According to r2SCAN, LuPdPb (space group P-62m) has a width of the energy window where the principal components of Re ε differ in sign of 0.00 eV, a C*ab of 11, a L* value of 79, a color coordinate a* of 4, a b* of 10 and a smallest principal plasma frequency ħω_p of 1.90 eV.
At the r2SCAN level, PdBi (space group P63/mmc) shows a width of the energy window where the principal components of Re ε differ in sign of 0.00 eV, a C*ab of 8, a L* value of 86, a color coordinate a* of 1, a b* of 8 and a smallest principal plasma frequency ħω_p of 6.59 eV.
According to r2SCAN, SrMgIn (space group #62) has a width of the energy window where the principal components of Re ε differ in sign of 0.00 eV, a C*ab of 5, a L* value of 81, a color coordinate a* of 3, a b* of 4 and a smallest principal plasma frequency ħω_p of 2.43 eV.
At the r2SCAN level, HfCu2P2 (space group #164) shows a width of the energy window where the principal components of Re ε differ in sign of 0.00 eV, a C*ab of 3, a L* value of 71, a color coordinate a* of 0.00, a b* of -3 and a smallest principal plasma frequency ħω_p of 2.43 eV.
According to r2SCAN, Li4PdPt (space group #191) has a width of the energy window where the principal components of Re ε differ in sign of 0.00 eV, a C*ab of 2, a L* value of 81, a color coordinate a* of -1, a b* of -2 and a smallest principal plasma frequency ħω_p of 4.14 eV.
According to r2SCAN, BaZn2Ge2 (space group I4/mmm) has a width of the energy window where the principal components of Re ε differ in sign of 0.00 eV, a C*ab of 4, a L* value of 77, a color coordinate a* of 2, a b* of -3 and a smallest principal plasma frequency ħω_p of 2.69 eV.
According to r2SCAN, BaPd2Ge2 (space group #139) has a width of the energy window where the principal components of Re ε differ in sign of 0.00 eV, a C*ab of 19, a L* value of 82, a color coordinate a* of -4, a b* of 19 and a smallest principal plasma frequency ħω_p of 3.86 eV.
At the r2SCAN+rVV10 level, SrMgZnTe (space group F-43m) shows a width of the energy window where the principal components of Re ε differ in sign of 0.00 eV, a C*ab of 10, a L* value of 70, a color coordinate a* of 4, a b* of -9 and a smallest principal plasma frequency ħω_p of 3.86 eV.
At the r2SCAN level, Mg2Zr2S5 (space group #164) shows a width of the energy window where the principal components of Re ε differ in sign of 0.27 eV, a C*ab of 12, a L* value of 50, a color coordinate a* of -1, a b* of -12 and a smallest principal plasma frequency ħω_p of 1.01 eV.
According to r2SCAN, Pd5In4Ga (space group #123) has a width of the energy window where the principal components of Re ε differ in sign of 0.00 eV, a C*ab of 5, a L* value of 74, a color coordinate a* of 3, a b* of 4 and a smallest principal plasma frequency ħω_p of 6.43 eV.
At the r2SCAN level, Ba2Rh2I (space group P63/mmc) shows a width of the energy window where the principal components of Re ε differ in sign of 0.01 eV, a C*ab of 3, a L* value of 70, a color coordinate a* of 0.00, a b* of 3 and a smallest principal plasma frequency ħω_p of 0.92 eV.
According to r2SCAN, BaPt2B2 (space group Cmcm) has a width of the energy window where the principal components of Re ε differ in sign of 0.00 eV, a C*ab of 9, a L* value of 53, a color coordinate a* of 2, a b* of -9 and a smallest principal plasma frequency ħω_p of 1.03 eV.
At the r2SCAN+rVV10 level, Nb6MoPd (space group #166) shows a width of the energy window where the principal components of Re ε differ in sign of 0.00 eV, a C*ab of 7, a L* value of 85, a color coordinate a* of 1, a b* of 7 and a smallest principal plasma frequency ħω_p of 5.78 eV.
According to r2SCAN, Mg3PdAl5 (space group P-62m) has a width of the energy window where the principal components of Re ε differ in sign of 0.00 eV, a C*ab of 1, a L* value of 89, a color coordinate a* of 0.00, a b* of -1 and a smallest principal plasma frequency ħω_p of 4.17 eV.
According to r2SCAN, BaSn (space group #221) has a width of the energy window where the principal components of Re ε differ in sign of 0.00 eV, a C*ab of 12, a L* value of 78, a color coordinate a* of 11, a b* of 6 and a smallest principal plasma frequency ħω_p of 5.13 eV.
According to r2SCAN, Chevrel-phase HgMo6S8 has a width of the energy window where the principal components of Re ε differ in sign of 0.00 eV, a C*ab of 3, a L* value of 72, a color coordinate a* of 2, a b* of -2 and a smallest principal plasma frequency ħω_p of 1.71 eV.
At the r2SCAN level, A15 Nb3Pt shows a width of the energy window where the principal components of Re ε differ in sign of 0.00 eV, a C*ab of 3, a L* value of 85, a color coordinate a* of -3, a b* of -1 and a smallest principal plasma frequency ħω_p of 2.81 eV.
At the r2SCAN level, Cu2IrCl6 (space group #148) shows a width of the energy window where the principal components of Re ε differ in sign of 0.00 eV, a C*ab of 8, a L* value of 52, a color coordinate a* of -8, a b* of -3 and a smallest principal plasma frequency ħω_p of 0.80 eV.
At the r2SCAN level, NaNi2As2 (space group I4/mmm) shows a width of the energy window where the principal components of Re ε differ in sign of 0.00 eV, a C*ab of 2, a L* value of 74, a color coordinate a* of -1, a b* of 2 and a smallest principal plasma frequency ħω_p of 4.88 eV.
According to r2SCAN, Mg2CrB6 (space group #191) has a width of the energy window where the principal components of Re ε differ in sign of 0.00 eV, a C*ab of 1, a L* value of 72, a color coordinate a* of 1, a b* of 1 and a smallest principal plasma frequency ħω_p of 1.68 eV.
According to r2SCAN+rVV10, YBiTe (space group #129) has a width of the energy window where the principal components of Re ε differ in sign of 1.39 eV, a C*ab of 9, a L* value of 65, a color coordinate a* of 2, a b* of -9 and a smallest principal plasma frequency ħω_p of 0.90 eV.
According to r2SCAN, CaCu3Zn2 (space group Cccm) has a width of the energy window where the principal components of Re ε differ in sign of 0.00 eV, a C*ab of 13, a L* value of 90, a color coordinate a* of 1, a b* of 13 and a smallest principal plasma frequency ħω_p of 6.02 eV.
At the r2SCAN level, TaSe3 (space group #11) shows a width of the energy window where the principal components of Re ε differ in sign of 0.72 eV, a C*ab of 8, a L* value of 65, a color coordinate a* of 6, a b* of 6 and a smallest principal plasma frequency ħω_p of 1.05 eV.
According to r2SCAN, LiMgCdIn (space group R-3m) has a width of the energy window where the principal components of Re ε differ in sign of 0.00 eV, a C*ab of 3, a L* value of 91, a color coordinate a* of -2, a b* of -3 and a smallest principal plasma frequency ħω_p of 5.84 eV.